Computed values

Compound	Space group	Case	Theory	Remark	Result
BAl3N2P2	P3m1, trigonal	-	LAK	-	volume 14.5 A^3/atom
Sn5Ba3	Cmcm, orthorhombic	biaxial ε_∥ = +2%, (001) plane	GGA-PBEsol	-	E(ε) − E(0) 5.498 meV atom⁻¹; mean in-plane stress σ_∥ (positive = tensile) 1.358 GPa
CoTa7	I4/mmm, tetragonal	-	PET-OMat-S (machine-learned potential)	without LO-TO splitting	ω_max(Γ) 179 1/cm
Zr2Sn2S5Se3	P3m1	at 2 GPa	rev-vdW-DF2	-	theoretical E_gap 0.41 eV
Cd5OTe4	I-4m2, tetragonal	at 1.5 GPa	AK13	-	conduction-band effective mass 0.15 mₑ
CdSb2	I4122, tetragonal	-	MS-B86bl	-	E_f 0.00 eV/atom
Sb2SSe2	R3m, rhombohedral	-	optB88-vdW	doubtful: it includes the strain energy of another functional's geometry	E_f -0.29 eV/atom
SrC4O4	I41/amd	-	GGA-PBEsol	-	E_f -1.20 eV/atom
In3AsSb2	P-3m1, trigonal	P3m1 atomic arrangement with 17% mixed pairs	GGA-PBEsol	doubtful: a label or description may not fit the structure that was computed	D(E) averaged from about 0.4 eV below to about 0.4 eV above E_F 0.526 states/eV per atom; E − E(P-3m1 order, 33% unlike pairs) 0.412 meV atom⁻¹
MnFe2Sn	P4/mmm	-	HSE	-	maximum local spin moment 4.087 μ_B
YLi2NaP2	P-3m1, trigonal	-	GGA-PBEsol	-	E_f -0.93 eV/atom
HgCu2SiSeS2Te	Cm, monoclinic	+3% uniaxial deformation along [001], cell otherwise fixed	HSE	-	theoretical smallest valence-to-conduction band gap at the same k-point 1.235 eV; E(ε) − E(0) 6.083 meV atom⁻¹; applied uniaxial stress (σ > 0 for tension) 2.777 GPa
FeTiAs	P-62m, hexagonal	-	r²SCAN	doubtful: the cells may be in different spin or electronic states, so their differences needn't come from the stated change	bulk modulus 201 GPa
Ni2PtCo3	P2/m, monoclinic	-	PET-OMat-S (machine-learned potential)	-	volume 11.8 A^3/atom
C7H6ClNO2	P-1, triclinic	at 6 GPa	r2SCAN+D3(BJ)	doubtful: the cell isn't fully relaxed	theoretical smallest valence-to-conduction band gap at the same k-point 3.396 eV
In3GaPAs3	P3m1	+1.5% biaxial strain in the (0001) plane	r²SCAN	-	E(ε) − E(0) 4.802 meV atom⁻¹; mean in-plane stress σ_∥ (positive = tensile) 1.930 GPa
Pt2Ni2GeSi3	Pm	-	LAK	doubtful: it includes the strain energy of another functional's geometry	E_f -0.41 eV/atom
NiMn7	Pmmm, orthorhombic	-	GGA-PBEsol	doubtful	lowest q = 0 optical phonon frequency ν_opt (minus sign if imaginary) 119.0 1/cm
GaHf4S8	F-43m, cubic	same cell size and shape as Ti4GaS8	r²SCAN	-	mean distance to the closest neighbouring atom 2.384 angstrom; average of the 6 shortest interatomic distances from the Hf site 2.525 angstrom
ordered Cs0.5K0.5NbO3	Amm2, orthorhombic	-	GGA-PBEsol	-	E_f -2.55 eV/atom
Ti2GaC	R3m	-	GGA-PBEsol	-	E_f -0.81 eV/atom
ZrCdTlKS4	I222, orthorhombic	-	SCAN	doubtful: it includes the strain energy of another functional's geometry	E_f -1.19 eV/atom
ordered Hg0.2Cd0.8Se	I-4, tetragonal	-	TPSSh	-	theoretical E_gap 1.04 eV
V2NbCu3	P4/mmm	-	vdW-DF-C09	-	E_f 0.14 eV/atom